Relaxed structures from a DFT study of Ni on Si's site near the interface of pseudomorphic Si0.75Ge0.25 on Si(001)

They can include metastable forms and reference structures, such as a clean host or a free molecule. Learned potentials proposed many of the starting structures, and made any amorphous part.

A periodic cell (Ge30NiSi209, charge -2, net moment 2 μB), relaxed in r2SCAN:
240
Lattice="12.174 0 0 0 12.174 0 0 0 32.9198" pbc="T T T"
Si 7.917 0.597 0.693
Si 11.566 1.852 0.698
Si 3.041 3.03 0.716
Si 6.683 4.285 0.696
Ge 10.346 5.474 0.719
Si 1.832 6.682 0.714
Si 5.472 7.923 0.712
Ge 9.124 9.133 0.719
Ge 0.631 10.307 0.696
Si 4.273 11.562 0.718
Ge 0.018 0.024 2.094
Si 3.667 1.212 2.084
Ge 7.315 2.442 2.091
Si 10.974 3.632 2.111
Si 2.413 4.848 2.068
Si 6.11 6.106 2.064
Si 9.754 7.307 2.127
Si 1.235 8.478 2.114
Si 4.861 9.736 2.093
Si 8.478 10.977 2.094
Ge 4.255 5.492 3.45
Si 7.916 6.707 3.448
Si 1.873 0.603 3.471
Si 5.475 1.793 3.47
Si 9.17 3.029 3.484
Si 0.61 4.27 3.467
Si 11.586 7.891 3.483
Si 3.045 9.13 3.474
Si 6.676 10.348 3.468
Ge 10.313 11.564 3.504
Si 7.302 8.514 4.803
Si 10.98 9.705 4.838
Si 2.472 10.967 4.833
Si 6.095 12.171 4.848
Si 9.731 1.242 4.899
Ge 1.224 2.427 4.872
Ge 4.878 3.621 4.889
Ge 8.54 4.874 4.865
Si 0.014 6.074 4.864
Si 3.62 7.315 4.853
Si 7.899 0.637 6.228
Si 1.831 6.676 6.237
Ge 5.489 7.88 6.22
Ge 9.144 9.078 6.214
Ge 0.627 10.358 6.234
Si 4.268 11.605 6.21
Si 11.553 1.815 6.272
Si 3.039 3.043 6.296
Si 6.716 4.247 6.277
Si 10.394 5.46 6.261
Si 3.664 1.214 7.63
Si 7.314 2.429 7.631
Si 10.984 3.64 7.637
Si 2.441 4.872 7.638
Si 6.09 6.047 7.64
Si 9.736 7.246 7.63
Si 1.219 8.492 7.599
Ge 4.888 9.78 7.616
Ge 8.549 10.977 7.625
Si 0.012 0.02 7.655
Si 1.842 0.624 9.006
Si 5.482 1.843 8.992
Si 9.155 3.017 8.987
Si 0.626 4.259 9.018
Si 4.272 5.438 9.006
Si 7.92 6.644 8.984
Ge 11.569 7.902 9.021
Ge 3.017 9.128 9.022
Si 6.723 10.351 9.011
Si 10.388 11.568 9.039
Si 8.521 4.824 10.337
Ge 6.117 0.014 10.394
Si 9.743 1.209 10.383
Si 1.278 2.451 10.379
Si 4.878 3.63 10.393
Si 0.056 6.07 10.413
Ge 3.67 7.258 10.435
Ge 7.312 8.497 10.385
Si 10.964 9.752 10.426
Si 2.39 10.977 10.39
Si 6.727 4.252 11.72
Ge 10.334 5.501 11.741
Si 7.954 0.625 11.8
Ge 11.604 1.803 11.759
Si 3.051 3.088 11.792
Si 1.846 6.621 11.84
Si 5.527 7.814 11.819
Si 9.141 9.144 11.784
Si 0.622 10.325 11.788
Ge 4.228 11.554 11.795
Si 7.311 2.456 13.126
Si 1.266 8.502 13.137
Si 3.628 1.249 13.15
Ge 10.986 3.669 13.199
Si 6.02 5.952 13.152
Si 9.689 7.321 13.155
Ge 4.873 9.66 13.197
Si 8.525 10.958 13.156
Si 0.021 12.131 13.17
Si 2.635 4.9 13.256
Si 1.837 0.585 14.523
Si 9.091 3.081 14.53
Si 0.722 4.288 14.493
Ni 4.321 5.608 14.531
Si 7.851 6.672 14.482
Ge 11.56 7.935 14.506
Si 10.352 11.553 14.516
Ge 5.455 1.9 14.555
Si 3.029 9.049 14.601
Si 6.718 10.351 14.553
Si 4.796 3.858 15.807
Ge 9.711 1.226 15.902
Ge 1.238 2.443 15.912
Si 8.483 4.894 15.898
Ge 0.029 6.065 15.93
Si 3.622 7.185 15.925
Si 7.275 8.491 15.886
Si 10.936 9.761 15.917
Si 2.43 10.933 15.888
Si 6.069 12.17 15.9
Si 6.637 4.275 17.232
Si 7.864 0.601 17.289
Si 11.557 1.839 17.295
Si 3.108 3.085 17.263
Si 10.311 5.468 17.268
Si 1.837 6.739 17.339
Si 5.427 7.918 17.252
Si 9.1 9.12 17.254
Si 0.598 10.362 17.269
Si 4.244 11.563 17.263
Si 12.164 0.007 18.639
Si 3.649 1.233 18.619
Si 7.277 2.46 18.616
Si 10.935 3.661 18.645
Si 2.427 4.874 18.645
Si 6.074 6.102 18.616
Si 9.725 7.306 18.629
Si 4.863 9.744 18.631
Si 8.5 10.947 18.631
Si 1.185 8.549 18.665
Si 1.825 0.619 19.99
Si 5.469 1.832 19.992
Si 9.105 3.044 19.993
Si 0.598 4.268 19.998
Si 4.256 5.488 19.995
Si 7.894 6.703 19.988
Si 11.536 7.929 20.01
Si 3.033 9.148 19.999
Si 6.677 10.356 20.003
Si 10.331 11.565 19.991
Si 6.082 0.013 21.361
Si 9.724 1.22 21.354
Si 1.205 2.439 21.356
Si 4.861 3.66 21.355
Si 8.508 4.877 21.352
Si 12.161 6.095 21.358
Si 3.642 7.314 21.355
Si 7.291 8.527 21.359
Si 10.931 9.749 21.37
Si 2.427 10.969 21.361
Si 7.905 0.615 22.725
Si 11.554 1.827 22.716
Si 3.034 3.051 22.716
Si 6.686 4.265 22.719
Si 10.336 5.482 22.717
Si 1.816 6.704 22.718
Si 5.466 7.919 22.72
Si 9.11 9.139 22.73
Si 0.597 10.354 22.719
Si 4.254 11.576 22.721
Si 12.164 0.005 24.084
Si 3.644 1.227 24.082
Si 7.299 2.442 24.084
Si 10.947 3.655 24.079
Si 2.425 4.876 24.079
Si 6.078 6.092 24.081
Si 9.729 7.307 24.082
Si 1.207 8.528 24.081
Si 4.862 9.747 24.081
Si 8.508 10.964 24.092
Si 1.819 0.615 25.443
Si 5.472 1.831 25.443
Si 9.125 3.046 25.446
Si 0.601 4.265 25.441
Si 4.253 5.482 25.441
Si 7.906 6.697 25.445
Si 11.556 7.916 25.444
Si 3.035 9.137 25.441
Si 6.684 10.353 25.449
Si 10.34 11.569 25.448
Si 6.077 0.005 26.809
Si 9.734 1.222 26.811
Si 1.212 2.441 26.806
Si 4.864 3.656 26.804
Si 8.515 4.87 26.808
Si 12.167 6.09 26.806
Si 3.646 7.309 26.8
Si 7.3 8.524 26.806
Si 10.951 9.742 26.808
Si 2.43 10.963 26.804
Si 7.905 0.611 28.169
Si 11.563 1.832 28.172
Si 3.041 3.048 28.168
Si 6.689 4.26 28.169
Si 10.341 5.477 28.169
Si 1.823 6.7 28.165
Si 5.474 7.912 28.162
Si 9.126 9.133 28.169
Si 0.607 10.351 28.166
Si 4.253 11.569 28.171
Si 0.003 0.003 29.529
Si 3.649 1.223 29.535
Si 7.297 2.434 29.534
Si 10.954 3.655 29.539
Si 2.435 4.875 29.528
Si 6.077 6.086 29.528
Si 9.732 7.303 29.527
Si 1.219 8.526 29.528
Si 4.87 9.737 29.523
Si 8.519 10.961 29.532
Si 1.827 0.61 30.896
Si 5.473 1.827 30.904
Si 9.124 3.04 30.895
Si 0.615 4.265 30.893
Si 4.256 5.48 30.9
Si 7.902 6.696 30.886
Si 11.563 7.909 30.88
Si 3.053 9.125 30.89
Si 6.691 10.348 30.89
Si 10.351 11.573 30.888
Si 8.496 4.866 32.243
Si 0.02 6.098 32.249
Si 7.277 8.515 32.246
Si 10.955 9.735 32.225
Si 2.474 10.96 32.243
Si 9.744 1.218 32.263
Si 1.221 2.438 32.258
Si 4.859 3.654 32.268
Si 3.651 7.304 32.27
Si 6.089 12.17 32.261

A periodic cell (Ge30NiSi209, charge -1, net moment 3 μB), relaxed in r2SCAN:
240
Lattice="12.174 0 0 0 12.174 0 0 0 32.9198" pbc="T T T"
Si 7.915 0.6 0.693
Si 11.563 1.854 0.698
Si 3.038 3.033 0.716
Si 6.68 4.287 0.695
Ge 10.344 5.476 0.72
Si 1.829 6.685 0.714
Si 5.47 7.926 0.712
Ge 9.121 9.135 0.719
Ge 0.628 10.31 0.697
Si 4.269 11.565 0.72
Ge 0.013 0.026 2.095
Si 3.659 1.216 2.087
Ge 7.31 2.444 2.09
Si 10.969 3.634 2.112
Si 2.407 4.851 2.069
Si 6.105 6.109 2.063
Si 9.75 7.309 2.126
Si 1.23 8.481 2.114
Si 4.857 9.739 2.094
Si 8.473 10.979 2.094
Ge 4.249 5.497 3.448
Si 7.911 6.711 3.446
Si 1.864 0.61 3.475
Si 5.469 1.798 3.47
Si 9.163 3.031 3.484
Si 0.603 4.275 3.468
Si 11.58 7.895 3.483
Si 3.04 9.136 3.474
Si 6.67 10.354 3.469
Ge 10.306 11.568 3.505
Si 6.088 0.004 4.849
Si 7.294 8.518 4.8
Si 10.973 9.71 4.838
Si 2.465 10.974 4.834
Si 9.721 1.245 4.901
Ge 1.211 2.435 4.878
Ge 4.869 3.626 4.887
Ge 8.532 4.879 4.863
Si 0.005 6.078 4.865
Si 3.612 7.32 4.851
Si 7.888 0.642 6.232
Si 1.822 6.683 6.236
Ge 5.48 7.885 6.217
Ge 9.134 9.082 6.213
Ge 0.619 10.366 6.233
Si 4.261 11.615 6.212
Si 11.536 1.826 6.279
Si 3.03 3.05 6.295
Si 6.707 4.254 6.274
Si 10.382 5.466 6.261
Si 3.657 1.225 7.631
Si 7.303 2.44 7.632
Si 10.96 3.651 7.648
Si 2.43 4.879 7.636
Si 6.079 6.053 7.638
Si 9.721 7.25 7.629
Si 1.21 8.499 7.596
Ge 4.88 9.786 7.613
Ge 8.538 10.977 7.624
Si 0 0.027 7.652
Si 1.833 0.63 9.001
Si 5.475 1.859 8.995
Si 9.126 3.034 9.007
Si 0.614 4.267 9.014
Si 4.261 5.447 9.005
Si 7.904 6.65 8.988
Ge 11.555 7.913 9.013
Ge 3.007 9.138 9.016
Si 6.71 10.356 9.013
Si 10.376 11.576 9.034
Ge 6.114 0.028 10.387
Si 9.731 1.215 10.378
Si 1.259 2.455 10.372
Si 4.866 3.647 10.401
Si 8.481 4.843 10.368
Si 0.031 6.077 10.399
Ge 3.658 7.267 10.43
Ge 7.305 8.502 10.389
Si 10.953 9.76 10.42
Si 2.38 10.986 10.384
Ge 10.32 5.508 11.742
Si 7.947 0.634 11.797
Ge 11.592 1.802 11.753
Si 3.039 3.078 11.783
Si 6.677 4.28 11.777
Si 1.818 6.648 11.818
Si 5.503 7.846 11.822
Si 9.134 9.155 11.785
Si 0.61 10.336 11.779
Ge 4.221 11.578 11.777
Si 7.309 2.461 13.131
Si 9.691 7.332 13.15
Si 1.251 8.516 13.129
Si 3.617 1.252 13.152
Ge 10.963 3.664 13.187
Si 2.534 4.892 13.21
Si 6.013 6.033 13.22
Ge 4.874 9.7 13.185
Si 8.525 10.97 13.156
Si 0.013 12.136 13.166
Si 1.832 0.578 14.519
Ge 5.465 1.861 14.543
Si 9.087 3.077 14.536
Si 0.68 4.27 14.505
Ni 4.264 5.48 14.523
Si 7.878 6.693 14.513
Ge 11.558 7.94 14.508
Si 10.353 11.556 14.517
Si 3.03 9.075 14.568
Si 6.725 10.356 14.55
Si 3.688 7.207 15.844
Ge 9.717 1.225 15.905
Ge 1.237 2.43 15.913
Si 4.839 3.775 15.857
Si 8.501 4.893 15.904
Ge 0.029 6.066 15.925
Si 7.304 8.513 15.898
Si 10.945 9.767 15.918
Si 2.435 10.935 15.891
Si 6.081 12.159 15.914
Si 5.46 7.908 17.241
Si 7.876 0.597 17.296
Si 11.562 1.831 17.301
Si 3.099 3.063 17.274
Si 6.672 4.27 17.254
Si 10.325 5.466 17.279
Si 1.887 6.707 17.28
Si 9.123 9.127 17.267
Si 0.61 10.355 17.268
Si 4.252 11.554 17.264
Si 3.66 1.217 18.628
Si 7.294 2.448 18.631
Si 10.948 3.655 18.65
Si 2.446 4.869 18.64
Si 6.086 6.097 18.622
Si 9.739 7.304 18.633
Si 1.224 8.524 18.629
Si 4.868 9.73 18.624
Si 8.513 10.947 18.641
Si 0 12.172 18.642
Si 1.832 0.611 19.994
Si 5.479 1.826 19.997
Si 9.122 3.04 20.002
Si 0.613 4.266 19.996
Si 4.269 5.482 19.997
Si 7.908 6.699 19.992
Si 11.569 7.913 19.99
Si 3.045 9.134 19.994
Si 6.687 10.343 19.998
Si 10.344 11.56 19.998
Si 6.089 0 21.359
Si 9.737 1.214 21.36
Si 1.217 2.437 21.356
Si 4.871 3.654 21.359
Si 8.518 4.872 21.357
Si 0.001 6.09 21.357
Si 3.652 7.306 21.358
Si 7.301 8.52 21.361
Si 10.955 9.735 21.358
Si 2.437 10.959 21.358
Si 7.913 0.605 22.723
Si 11.566 1.825 22.718
Si 3.043 3.046 22.718
Si 6.696 4.26 22.722
Si 10.347 5.479 22.717
Si 1.826 6.699 22.72
Si 5.476 7.913 22.722
Si 9.129 9.13 22.721
Si 0.609 10.348 22.718
Si 4.262 11.568 22.72
Si -0.001 0 24.082
Si 3.651 1.22 24.081
Si 7.306 2.434 24.083
Si 10.956 3.652 24.08
Si 2.433 4.871 24.081
Si 6.086 6.086 24.083
Si 9.739 7.303 24.082
Si 1.216 8.523 24.082
Si 4.87 9.741 24.082
Si 8.522 10.955 24.086
Si 1.825 0.611 25.443
Si 5.478 1.826 25.443
Si 9.131 3.042 25.444
Si 0.608 4.263 25.444
Si 4.26 5.478 25.443
Si 7.913 6.694 25.444
Si 11.564 7.913 25.445
Si 3.043 9.133 25.443
Si 6.695 10.347 25.446
Si 10.348 11.566 25.447
Si 6.085 0 26.807
Si 9.74 1.219 26.81
Si 1.217 2.438 26.807
Si 4.869 3.651 26.804
Si 8.52 4.866 26.807
Si 12.172 6.088 26.808
Si 3.651 7.306 26.802
Si 7.306 8.52 26.806
Si 10.957 9.74 26.808
Si 2.435 10.96 26.805
Si 7.909 0.609 28.169
Si 11.567 1.83 28.172
Si 3.045 3.045 28.168
Si 6.692 4.258 28.169
Si 10.345 5.475 28.169
Si 1.827 6.699 28.166
Si 5.478 7.91 28.163
Si 9.13 9.132 28.169
Si 0.611 10.35 28.167
Si 4.259 11.567 28.17
Si 0.005 0.002 29.529
Si 3.652 1.221 29.534
Si 7.299 2.432 29.534
Si 10.956 3.654 29.539
Si 2.437 4.873 29.528
Si 6.079 6.084 29.528
Si 9.734 7.301 29.527
Si 1.221 8.525 29.529
Si 4.872 9.735 29.523
Si 8.521 10.96 29.532
Si 1.828 0.61 30.896
Si 5.474 1.827 30.904
Si 9.124 3.04 30.895
Si 0.616 4.265 30.894
Si 4.256 5.48 30.9
Si 7.902 6.696 30.886
Si 11.563 7.909 30.88
Si 3.053 9.126 30.891
Si 6.691 10.349 30.89
Si 10.351 11.573 30.888
Si 8.495 4.867 32.242
Si 0.019 6.098 32.25
Si 7.276 8.515 32.246
Si 10.953 9.736 32.225
Si 2.472 10.96 32.244
Si 9.742 1.218 32.263
Si 1.22 2.438 32.259
Si 4.857 3.654 32.268
Si 3.65 7.305 32.27
Si 6.086 12.171 32.262

A periodic cell (Ge30NiSi209, charge +1, net moment 1 μB), relaxed in r2SCAN:
240
Lattice="12.174 0 0 0 12.174 0 0 0 32.9198" pbc="T T T"
Si 7.91 0.597 0.691
Si 11.558 1.851 0.696
Si 3.033 3.03 0.715
Si 6.675 4.284 0.693
Ge 10.338 5.471 0.718
Si 1.824 6.682 0.713
Si 5.464 7.924 0.709
Ge 9.116 9.133 0.716
Ge 0.623 10.307 0.694
Si 4.263 11.564 0.718
Ge 0.004 0.022 2.091
Si 3.649 1.213 2.086
Ge 7.3 2.44 2.086
Si 10.959 3.628 2.111
Si 2.398 4.847 2.066
Si 6.097 6.105 2.058
Si 9.742 7.305 2.12
Si 1.221 8.477 2.111
Si 4.848 9.736 2.089
Si 8.465 10.975 2.09
Ge 4.239 5.494 3.441
Si 7.901 6.707 3.439
Si 1.852 0.608 3.473
Si 5.46 1.794 3.465
Si 9.151 3.022 3.482
Si 0.592 4.271 3.465
Si 11.57 7.89 3.478
Si 3.03 9.133 3.469
Si 6.661 10.351 3.463
Ge 10.297 11.564 3.499
Si 3.599 7.315 4.843
Si 7.281 8.513 4.791
Si 10.959 9.704 4.83
Si 2.453 10.969 4.828
Si 6.077 12.172 4.844
Si 9.706 1.234 4.9
Ge 1.193 2.43 4.876
Ge 4.856 3.622 4.879
Ge 8.518 4.873 4.854
Si 12.165 6.073 4.86
Si 7.874 0.628 6.234
Si 1.809 6.68 6.228
Ge 5.467 7.879 6.205
Ge 9.118 9.076 6.204
Ge 0.604 10.361 6.222
Si 4.249 11.611 6.203
Si 11.515 1.821 6.278
Si 3.016 3.045 6.286
Si 6.694 4.247 6.263
Si 10.364 5.46 6.254
Si 12.153 0.016 7.643
Si 3.641 1.219 7.622
Si 7.289 2.433 7.623
Si 10.932 3.649 7.646
Si 2.412 4.873 7.625
Si 6.064 6.047 7.624
Si 9.702 7.245 7.617
Si 1.193 8.496 7.585
Ge 4.867 9.78 7.599
Ge 8.52 10.958 7.629
Si 1.815 0.618 8.985
Si 5.464 1.846 8.979
Si 9.098 3.029 9.013
Si 0.593 4.261 8.999
Si 4.246 5.44 8.988
Si 7.883 6.642 8.981
Ge 11.532 7.914 8.997
Ge 2.992 9.145 8.998
Si 6.684 10.337 9.018
Si 10.358 11.566 9.032
Si 1.231 2.443 10.346
Ge 6.105 0.022 10.379
Si 9.719 1.209 10.373
Si 4.849 3.637 10.377
Si 8.452 4.849 10.375
Si 12.172 6.073 10.373
Ge 3.636 7.265 10.4
Ge 7.288 8.476 10.398
Si 10.936 9.749 10.416
Si 2.363 10.982 10.377
Ge 11.583 1.792 11.745
Si 3.027 3.044 11.742
Ge 10.301 5.498 11.738
Si 7.939 0.627 11.788
Si 6.636 4.258 11.79
Si 1.787 6.664 11.779
Si 5.448 7.848 11.833
Si 9.109 9.155 11.787
Si 0.595 10.33 11.775
Ge 4.21 11.583 11.762
Si 3.603 1.248 13.144
Si 7.322 2.459 13.127
Si 2.435 4.855 13.092
Si 9.672 7.326 13.131
Si 1.221 8.502 13.121
Ge 10.967 3.658 13.173
Si 6.008 6.039 13.227
Ge 4.867 9.717 13.18
Si 8.521 10.976 13.157
Si 0.007 12.129 13.16
Si 1.837 0.543 14.512
Ge 5.452 1.915 14.513
Si 9.096 3.083 14.536
Si 0.684 4.252 14.51
Ge 11.534 7.928 14.518
Si 3.039 9.024 14.538
Si 6.712 10.392 14.546
Si 10.353 11.558 14.517
Si 7.878 6.713 14.576
Ni 5.558 5.923 15.431
Si 6.075 0.034 15.916
Ge 9.73 1.231 15.904
Ge 1.247 2.404 15.905
Si 4.875 3.822 15.887
Si 8.55 4.896 15.927
Ge 0.043 6.059 15.919
Si 3.742 7.191 15.877
Si 7.336 8.576 15.923
Si 10.958 9.773 15.919
Si 2.452 10.895 15.891
Si 7.888 0.61 17.291
Si 11.573 1.832 17.306
Si 3.091 3.102 17.258
Si 6.719 4.308 17.291
Si 10.363 5.475 17.307
Si 1.911 6.669 17.274
Si 5.523 7.913 17.274
Si 9.159 9.149 17.293
Si 0.625 10.35 17.267
Si 4.258 11.562 17.252
Si 0.016 0 18.641
Si 3.681 1.237 18.609
Si 7.308 2.438 18.646
Si 9.762 7.314 18.647
Si 1.258 8.521 18.615
Si 4.872 9.754 18.637
Si 10.969 3.654 18.662
Si 2.454 4.867 18.669
Si 6.123 6.111 18.681
Si 8.528 10.966 18.651
Si 1.846 0.632 19.982
Si 5.484 1.835 20.001
Si 9.137 3.051 20.009
Si 0.62 4.266 20.018
Si 4.281 5.487 20.016
Si 7.95 6.713 20.029
Si 11.601 7.911 19.988
Si 3.058 9.134 19.999
Si 6.707 10.344 20.003
Si 10.363 11.571 20.003
Si 2.454 10.975 21.349
Si 6.096 0.003 21.36
Si 9.748 1.219 21.366
Si 1.23 2.438 21.367
Si 4.883 3.657 21.373
Si 8.537 4.873 21.378
Si 0.015 6.095 21.371
Si 3.666 7.313 21.371
Si 7.32 8.532 21.38
Si 10.978 9.74 21.354
Si 7.924 0.607 22.725
Si 11.575 1.831 22.726
Si 3.053 3.05 22.729
Si 6.708 4.263 22.733
Si 10.364 5.483 22.733
Si 1.839 6.704 22.73
Si 5.491 7.918 22.733
Si 9.153 9.137 22.727
Si 0.625 10.36 22.714
Si 4.272 11.573 22.723
Si 0.008 0.004 24.085
Si 3.66 1.222 24.087
Si 7.314 2.433 24.088
Si 10.969 3.655 24.091
Si 2.443 4.875 24.09
Si 6.095 6.089 24.092
Si 9.749 7.308 24.09
Si 1.228 8.533 24.084
Si 4.879 9.746 24.087
Si 8.536 10.96 24.09
Si 1.832 0.614 25.448
Si 5.486 1.826 25.448
Si 9.139 3.043 25.449
Si 4.268 5.48 25.45
Si 11.575 7.92 25.448
Si 3.051 9.138 25.447
Si 6.705 10.35 25.448
Si 0.618 4.266 25.452
Si 7.922 6.697 25.45
Si 10.358 11.571 25.452
Si 6.091 0 26.81
Si 9.746 1.221 26.815
Si 1.223 2.439 26.812
Si 4.875 3.652 26.809
Si 8.524 4.867 26.81
Si 0.004 6.092 26.811
Si 3.655 7.308 26.806
Si 7.31 8.522 26.809
Si 10.962 9.742 26.812
Si 2.439 10.962 26.809
Si 7.914 0.609 28.171
Si 11.572 1.832 28.175
Si 3.05 3.046 28.172
Si 6.697 4.258 28.172
Si 10.349 5.476 28.169
Si 1.831 6.7 28.17
Si 5.482 7.912 28.165
Si 9.134 9.134 28.172
Si 0.614 10.351 28.17
Si 4.263 11.568 28.172
Si 0.005 0.002 29.531
Si 3.653 1.22 29.536
Si 7.3 2.431 29.535
Si 10.957 3.655 29.54
Si 2.437 4.873 29.53
Si 6.079 6.084 29.529
Si 9.733 7.301 29.527
Si 1.221 8.525 29.532
Si 4.872 9.735 29.525
Si 8.521 10.959 29.534
Si 1.827 0.609 30.897
Si 5.474 1.827 30.904
Si 9.124 3.039 30.894
Si 0.616 4.264 30.894
Si 4.256 5.479 30.9
Si 7.902 6.696 30.886
Si 11.562 7.907 30.881
Si 3.052 9.125 30.892
Si 6.69 10.349 30.891
Si 10.351 11.573 30.889
Si 8.491 4.864 32.241
Si 0.014 6.095 32.25
Si 7.271 8.514 32.245
Si 10.949 9.733 32.224
Si 2.468 10.959 32.244
Si 9.738 1.217 32.262
Si 1.216 2.436 32.258
Si 4.853 3.652 32.267
Si 3.645 7.302 32.269
Si 6.082 12.169 32.262
